hydroxylated m-HfO2(001) (7.6 bridging OH nm⁻²) after exchange of 5.7 OH nm⁻² for F, periodic surface cell, 1.05 nm² in area
functional: HSE06//r2SCAN+rVV10
shift of the vacuum level from the unmodified surface, relative to the potential deep in the slab: 0.92 eV

initially bare anatase TiO2(101), after replacing 3.4 O per nm² by S, periodic surface cell, 1.16 nm² in area
functional: RPBE//r2SCAN+rVV10
shift of the vacuum level from the unmodified surface, relative to the potential deep in the slab: 0.61 eV

hydroxylated rutile SnO2(110), with 4.7 terminal OH and 4.7 bridging OH per nm², after replacing 7.0 OH per nm² by F, periodic surface cell, 1.29 nm² in area
functional: HSE06//r2SCAN+rVV10
remark: sensitive to the slab's thickness
shift of the vacuum level from the unmodified surface, relative to the potential deep in the slab: 1.82 eV

monolayer MoS2, after replacing 8.6 S per nm² by O, 1.40 nm² cell
functional: RPBE//r2SCAN+rVV10
shift of the vacuum level from the unmodified surface, relative to the potential deep in the slab: 0.98 eV

AlN(10-10), with one OH on each top Al and one H on each top N, after replacing 6.5 OH per nm² by F, periodic surface cell, 0.93 nm² in area
functional: rev-vdW-DF2//r2SCAN+rVV10
remark: the starting surface has a lower form
shift of the vacuum level from the unmodified surface, relative to the potential deep in the slab: 1.55 eV

(0001)-oriented α-quartz SiO2 taken from a bare surface of siloxane bridges to a loading of 2.8 adsorbed HBr per nm², periodic surface cell, 1.44 nm² in area
functional: RPBE//r2SCAN+rVV10
remark: a rebuilt layer, which a real surface needn't reach
shift of the vacuum level from the unmodified surface, relative to the potential deep in the slab: -0.15 eV

Si(111), each top Si atom capped by one H, after adsorption of 3.5 H nm⁻², periodic surface cell, 1.15 nm² in area
functional: rev-vdW-DF2//r2SCAN+rVV10
remark: a rebuilt layer, which a real surface needn't reach; r2SCAN+rVV10 missed its lab check on level shifts
shift of the vacuum level from the unmodified surface, relative to the potential deep in the slab: 0.12 eV

initially bare bixbyite In2O3(111), after adsorbing 2.3 H per nm², 1.78 nm² cell
functional: r2SCAN+rVV10
remark: electrons probably enter the slab's conduction band, so it's sensitive to the cell and method
shift of the vacuum level from the unmodified surface, relative to the potential deep in the slab: -0.81 eV

rearranged clean β-Ga2O3(010) following O → 2 F substitution at 7.3 sites/nm², periodic surface cell, 1.37 nm² in area
functional: RPBE//r2SCAN+rVV10
remark: a rebuilt layer, which a real surface needn't reach
shift of the vacuum level from the unmodified surface, relative to the potential deep in the slab: 0.40 eV

hydroxylated wurtzite ZnO(0001) (5.6 bridging OH/nm²) following adsorption of 5.5 HF/nm², periodic surface cell, 1.08 nm² in area
functional: r2SCAN+rVV10
remark: a rebuilt layer, which a real surface needn't reach; the polar slab has an unscreened field
shift of the vacuum level from the unmodified surface, relative to the potential deep in the slab: 3.13 eV

originally bare GaN(10-10) in which 4.1 N per nm² were replaced by 3 Cl apiece, periodic surface cell, 0.99 nm² in area
functional: HSE06//r2SCAN+rVV10
remark: a rebuilt layer, which a real surface needn't reach
shift of the vacuum level from the unmodified surface, relative to the potential deep in the slab: 1.74 eV

α-Al2O3(0001) (initially bare) at a coverage of 2.9 HF/nm², periodic surface cell, 1.37 nm² in area
functional: rev-vdW-DF2//r2SCAN+rVV10
shift of the vacuum level from the unmodified surface, relative to the potential deep in the slab: 2.12 eV

initially bare Si0.5Ge0.5(100), with buckled dimers (p(2×2)), after adsorbing 1.6 HCl per nm², periodic surface cell, 1.23 nm² in area
functional: r2SCAN+rVV10
remark: one random arrangement of the alloy; this method missed its lab check on level shifts
shift of the vacuum level from the unmodified surface, relative to the potential deep in the slab: 0.26 eV

initially bare ZrO2(-111) (monoclinic phase) + 0.8 HCl/nm² adsorbed, periodic surface cell, 1.33 nm² in area
functional: RPBE//r2SCAN+rVV10
shift of the vacuum level from the unmodified surface, relative to the potential deep in the slab: 0.13 eV

bare buckled-dimer Ge(100), p(2×2) cell, following hydrogen adsorption to 6.3 × 10¹⁴ cm⁻², periodic surface cell, 1.28 nm² in area
functional: RPBE//r2SCAN+rVV10
remark: r2SCAN+rVV10 missed its lab check on level shifts
shift of the vacuum level from the unmodified surface, relative to the potential deep in the slab: -0.07 eV

NH2/NH-terminated a-Si3N4 after NH2 → Cl exchange at 2.6 sites/nm² (rearranged structure), periodic surface cell, 1.16 nm² in area
functional: r2SCAN+rVV10
remark: one patch of a glass that a learned potential made
shift of the vacuum level from the unmodified surface, relative to the potential deep in the slab: 0.90 eV

initially bare amorphous InGaZnO4 slab with 3.4 O/nm² removed and 2 Cl added in place of each, periodic surface cell, 1.16 nm² in area
functional: RPBE//r2SCAN+rVV10
remark: a rebuilt layer, which a real surface needn't reach; one patch of a glass that a learned potential made
shift of the vacuum level from the unmodified surface, relative to the potential deep in the slab: 0.51 eV